Simulation summary

lithium beryllium arsenide LiBeAs (P4/nmm), (001)-oriented surface, 18.2 Å thick / PBEsol+D3(BJ) / surface energy γ 0.8 J m-2
YNiC2 (Amm2), (010) surface, 4.5 Å film / PBEsol / surface energy γ 2.4 J m-2
intermetallic AgCuAl (Imm2) / r2SCAN / cell length a 3.033 Å / unit cell dimension b 3.216 Å / unit-cell parameter c 8.807 Å
K (111) surface (Im-3m), 7.6 Å thick / PBE / work function 2.2 eV; vs lab value: K (bcc, Im-3m): work function 2.3 eV (polycrystal, photoelectric)
Mg2ZnSSe2 (I-4m2) / r2SCAN / cell length a 4.070 Å / unit-cell parameter c 17.29 Å
tantalum tungsten zirconium selenide TaW2ZrSe8 (Pmm2) / r2SCAN+D3(BJ) / cell volume per atom 22 Å³/atom
SnSSe (I41md), neutral Se interstitial, 24-atom cell / LDA / calculated E_gap (HOMO-LUMO) 0.000 eV
t-HfO2 (100) surface, 3.6 Å thick / r2SCAN (remark: doubtful: it includes the strain energy of another functional's geometry) / surface energy γ 1.1 J m-2
KSrCO3F (P-6m2), substitutional N impurity at the O site (N(O)), substitution level 1/18 / PBEsol / total spin magnetic moment of the cell 1 μ_B / max. atomic spin moment m_s 0.327 μ_B
RhNiAl2 (P4/mmm), (110) surface, 8.4 Å film / PBEsol (remark: doubtful: it includes the strain energy of another functional's geometry) / surface energy γ 1.9 J m-2
phenacite-type Ge3N4 (0001) surface, 6.2 Å thick / PBE / average distance from each atom to its closest neighbor 1.797 Å / separation of the film's two opposite outermost atomic planes 5.285 Å / shortest interatomic distance d_min 1.744 Å
indium gallium nitride In2GaN3 (Cm) / r2SCAN+D3(BJ)-ATM / arithmetic mean of the Voigt and Reuss shear moduli 69.71 GPa / Young's modulus (Voigt–Reuss–Hill average) 182.3 GPa / VRH Poisson's ratio 0.308 / Vickers hardness H_V from an empirical formula 10.53 GPa / speed of sound (longitudinal, polycrystalline) 6.094 km s⁻¹ / S-wave velocity of the polycrystalline material 3.211 km s⁻¹
TaVSn4S2Se10, ultrathin sheet / PBE / average distance from each atom to its closest neighbor 2.552 Å / thickness excluding van der Waals radii 3.134 Å / cell length a 6.582 Å / unit cell dimension b 11.46 Å / average distance between V and its 6 nearest neighbours 2.507 Å / average distance between Ta and its 6 nearest neighbours 2.596 Å
magnesium tin nitride MgSnN2 (R3m), (11-20)-oriented surface, 3.4 Å thick / PBE+D3(BJ) / E_vac − E_VBM 5.3 eV
intermetallic TaVRu2 (P4/mmm) / r2SCAN / cell length a 2.944 Å / unit-cell parameter c 6.738 Å / theoretical density 12.35 g/cm^3 / average distance from each atom to its closest neighbor 2.615 Å / shortest interatomic distance d_min 2.547 Å
manganese boride MnB2 (P6/mmm), neutral B vacancy defect (Vac(B)), supercell of 24 atoms, under boron-rich conditions / PBE (remark: doubtful: it includes the strain energy of another functional's geometry) / formation energy E_f 0.5 eV